DFT results

Cr2GaRbO8 [C2/m]; DFT (r2SCAN); Pugh's ratio B/G: 1.54; longitudinal acoustic velocity: 4.14 km s⁻¹; v_t: 2.44 km s⁻¹; mean acoustic wave velocity: 2.70 km s⁻¹; Debye temperature T_D: 322 K; minimum lattice thermal conductivity κ_min: 0.80 W/(m·K)